We ran HSE06 on substitutional La_Al in the a-Al<sub>2</sub>O<sub>3</sub>-based stack between Mo(110) electrodes, O excess 6.2 nm⁻² (interface 1, 2.4 Å from the electrode's outer plane, site bound to 5 O, 8.9×10¹³ /cm²) (remark: one site in one model; only its sign was checked against measurements) and found that its shift of the electron barrier (positive if the effective work function rises) is 0.03 eV.
We ran HSE06 on interstitial O atom in a TiN(001)/amorphous SiO<sub>2</sub>/TiN(001) structure with 1.7 O/nm² added (2.0 Å from the outermost electrode layer at interface 1, areal density 8.6×10¹³ cm⁻²) (remark: one site in one model; only its sign was checked against measurements) and found that its shift of the electron barrier (positive if the effective work function rises) is 0.40 eV.
When C replacing O in the TaN(001) / a-HfO<sub>2</sub> / TaN(001) stack with 4.8 O atoms per nm² in excess (at interface 1, 2.0 Å away from the last atomic plane of the electrode, bonded to 2×Hf and 1×Ta, 8.0×10¹³ cm⁻²) is calculated with r²SCAN (remark: one site in one model; only its sign was checked against measurements), the shift of the electron barrier (positive if the effective work function rises) is 0.07 eV.
We ran HSE06 on interstitial O atom in a TiN(001)/amorphous Ta<sub>2</sub>O<sub>5</sub>/TiN(001) structure with 5.2 O/nm² added (1.8 Å from the outermost electrode layer at interface 2, areal density 8.6×10¹³ cm⁻²) (remark: one site in one model; includes another atom's leaving its site; only its sign was checked against measurements) and found that its shift of the electron barrier (positive if the effective work function rises) is -0.19 eV.
When Nb on Hf's site in a stack of monoclinic HfO2(010) between TiN(001) electrodes with 3.7 more O per nm² (2.9 Å from the electrode's outer plane at interface 1, at a site bonded to 6 O, 9.4×10¹³ per cm²) is calculated with HSE06 (remark: one site in one model; only its sign was checked against measurements), the shift of the electron barrier (positive if the effective work function rises) is -0.01 eV.
When N substituting for O in a Ti<sub>3</sub>AlC(001)/monoclinic HfO<sub>2</sub>(001)/Ti<sub>3</sub>AlC(001) stack (at interface 1, 1.7 Å away from the last atomic plane of the electrode, bonded to 2×Hf and 1×Ti, 7.5×10¹³ cm⁻²) is calculated with HSE06 (remark: one site in one model; the defect moves or rebonds away from this site; run without spin; only its sign was checked against measurements), the shift of the electron barrier (positive if the effective work function rises) is 0.13 eV.
We ran r²SCAN on an O vacancy in a stack of orthorhombic Hf0.5Zr0.5O2 between TiN(111) electrodes (at interface 2, 1.4 Å away from the last atomic plane of the electrode, bonded to 2×Hf and 3×Ti, 6.3×10¹³ cm⁻²) (remark: one site in one model; the oxide holds a little charge at the Fermi level; only its sign was checked against measurements) and found that its shift of the electron barrier (positive if the effective work function rises) is 0.01 eV.
We ran LAK on a W vacancy in a stack of monoclinic HfO2(010) between W(110) electrodes (interface 1, first electrode layer from the oxide, 2 oxygen and 8 tungsten neighbours, N = 9.4×10¹³ cm⁻²) (remark: one site in one model; only its sign was checked against measurements) and found that its shift of the electron barrier (positive if the effective work function rises) is -0.10 eV.
When La on Zr's site in a stack of monoclinic ZrO<sub>2</sub>(010) between TiN(001) electrodes with 5.5 more O per nm² (interface 1, 2.8 Å from the electrode's outer plane, site bound to 7 O, 9.2×10¹³ /cm²) is calculated with HSE06 (remark: one site in one model; includes a wider rearrangement of the stack; another form of the defect shifts it differently; only its sign was checked against measurements), the shift of the electron barrier (positive if the effective work function rises) is 0.28 eV.
We ran r²SCAN on Al on Mo's site in a stack of monoclinic HfO2(010) between Mo(110) electrodes (interface 1, first electrode layer from the oxide, 10 molybdenum and 1 oxygen neighbours, N = 9.4×10¹³ cm⁻²) (remark: one site in one model; only its sign was checked against measurements) and found that its shift of the electron barrier (positive if the effective work function rises) is 0.01 eV.
We ran PBEsol on Si on Zr's site in a stack of orthorhombic Hf0.5Zr0.5O2 between W(001) electrodes with 6.0 more O per nm² (3.5 Å from the electrode's outer plane at interface 1, in the orthorhombic Hf0.5Zr0.5O2, at a site bonded to 7 O, 7.5×10¹³ per cm²) (remark: one site in one model; the defect moves or rebonds away from this site; includes a wider rearrangement of the stack; another form of the defect shifts it differently; only its sign was checked against measurements) and found that its shift of the electron barrier (positive if the effective work function rises) is -0.28 eV.
We ran PBEsol on C_O in the Ru(0001)/a-HfO<sub>2</sub>/Ru(0001) stack (at interface 1, 1.3 Å away from the last atomic plane of the electrode, bonded to 3×Hf and 1×Ru, 10.5×10¹³ cm⁻²) (remark: one site in one model; the defect moves or rebonds away from this site; includes another atom's leaving its site; includes a wider rearrangement of the stack; only its sign was checked against measurements) and found that its shift of the electron barrier (positive if the effective work function rises) is 0.13 eV.